According to PBE0-D3(BJ)/SMD//B3LYP-D4, HF-induced splitting of Ti(OH)3-OTi(OH)3 (TiO2 model cluster) at its Ti–O bond under aqueous conditions (etchant at 1 mol/L, no additional explicit waters, path with prior binding of the new group to the metal) (remark: this method missed its lab check; includes the metal's uptake of water; the metal may hold too few waters; forms with a further bridge, which can be much lower, were left out) has a relative free energy of the product complex (PC) at 25 °C, with the sum of the isolated reactants set to zero of -17.0 kJ/mol.
At the r2SCAN+rVV10 level, β-Si3N4(10-10) with 4.5 NH2 and 4.5 NH per nm², after replacing 4.5 NH2 per nm² by Cl (1.32 nm² cell) (remark: from a provisional projection) shows an ICOHP(Cl-Si), mean for added Cl bonded to 1 Si of -7.53 eV and a ⟨ICOBI⟩(Cl–Si), added Cl, CN_Si = 1 of 0.85.
According to r2SCAN ΔSCF, a defect pair of Ca on the Zr site and an O-site vacancy in monoclinic ZrO2 (space group P21/c) (charge 0, on the O site with 3 Zr at 2.05 to 2.16 Å, atom: Zr with 6 O at 2.03 to 2.16 Å, 2.3 Å from the defect) (remark: such values missed their lab check, which had only other elements) has a ΔBE(Zr 3d) vs. defect-free bulk of 0.20 eV, an initial-state component of the zirconium 3d XPS chemical shift, referenced to the defect-free host of 0.18 eV and a final-state relaxation contribution to the Zr 3d BE shift from the perfect-lattice value of 0.02 eV.
According to PBEsol ΔSCF on r2SCAN+rVV10 geometries, a Cl atom (bonded to In; one of 3 alike) of intact adsorbed InCl3 on silicon (100) surface (2×1) whose dimers each carry one hydrogen atom and one OH group, with all the groups on the same side of the row (adsorbate coverage of 0.85 per nm²) (remark: its lab check passed, but had no case like this; the surface is metastable, as it has a lower form; less sure, as electrons probably drifted into a level that the hole pulls down) has a binding energy Eb of the chlorine 2p3/2 level with respect to the vacuum level of the surface without adsorbates (calibrated to one measured line) of 203.68 eV.
According to r2SCAN+rVV10, the band of the torsion of CH3 bonded to Si (mixed with the skeletal bend at Si bonded to three C and O; 2 modes per cell) at the reacting site after the step O-H* + SiMe3(NMe2) → O-SiMe3* + HNMe2 on 4H-SiC(0001), with one OH on each top Si atom (1.0 nm² cell) (remark: an idealized termination; the product may have lower forms; less sure, as it couples to atoms that were held) has a weight of the assigned motion in the band of 70 %.
At the DFT-r2SCAN level, a vacancy of O next to a vacancy of Y in cubic Y2O3 (space group Ia-3) (charge -3, on the Y site with 6 O at 2.28 Å) (remark: the vacancy's electrons may be shared out unevenly) shows an O Bader charge (mean of 2 atoms, 2.6 Å from defect centre) of -1.43 e, a q_Bader(Y) for one atom 2.8 Å from the defect center (lower of 2 distinct values at this distance) of 1.62 e, a q_Bader(Y) for one atom 2.8 Å from the defect center (higher of 2 distinct values at this distance) of 2.04 e, a Q_Y (Bader, single atom at r = 3.1 Å from the defect centre) of 1.71 e, an O Bader charge (mean of 2 atoms, 3.1 Å from defect centre) of -1.43 e and a Q_O (Bader, single atom at r = 3.5 Å from the defect centre) of -1.49 e.
According to ωB97M-V//ωB97X-D3(BJ), an intermediate of the gas-phase ligand exchange Sc(N(CH3)2)3 + Al(CH3)3 → Sc(N(CH3)2)2(CH3) + Al(N(CH3)2)(CH3)2 (singlet spin state, old bonds retained alongside the new) (remark: not checked against measurements) has a ΔH(298 K) relative to separated reactants of -194.6 kJ/mol.
According to r2SCAN+rVV10//rev-vdW-DF2, the elementary step CF3C(O)CCO* + * → CC(CF3)O* + CO* on Rh(100) (remark: the same calculation in rev-vdW-DF2 missed its lab check) has an activation energy from the adsorbed reactant of 0.53 eV.